Task: estimate the r²SCAN result for the bcc Mo Σ11 (113)[1-10] symmetric tilt grain boundary containing Si (replacing Mo at the most compressed boundary site, coverage of one solute atom per 0.99 nm²) (remark: this method missed its lab check).
Answer: segregation energy from substitutional solution in bulk molybdenum (negative when the solute is bound) -1.39 eV